DFT results

According to DFT (r2SCAN), CoNiZn4 (space group Cmmm) has a single-crystal elastic constant C23 of 10.4 GPa.

At the r2SCAN with spin–orbit coupling level, V2TiSe6 (space group No. 12) shows an orbital moment μL of Ti for spins parallel to [0.45 0 1] of -0.002 μB, an orbital moment μL of V for spins parallel to [0.45 0 1] of -0.018 μB and a V orbital moment for magnetization along the b axis of -0.013 μB.